{"formula": "gaseous Ru(CO)⁺", "case": "quartet, cation of: carbonylruthenium", "xc": "ωB97X-D3(BJ)", "Ru Hirshfeld charge [e]": 0.86, "net Hirshfeld charge on coordinated CO [e]": 0.14, "Hirshfeld spin density on Ru": 2.97, "Hirshfeld spin density on the CO ligand": 0.03}
{"formula": "gaseous RuMeCl", "case": "name: chloro(methyl)ruthenium", "xc": "ωB97X-D3(BJ)", "remark": "a ground state's spin is unsure", "Ru Hirshfeld charge [e]": 0.54, "Hirshfeld partial charge on the methyl (Me) ligand [e]": -0.21, "Cl Hirshfeld charge [e]": -0.33, "Hirshfeld spin density on Ru": 3.56, "Hirshfeld spin population of the methyl group": 0.21, "Hirshfeld spin density on Cl": 0.23}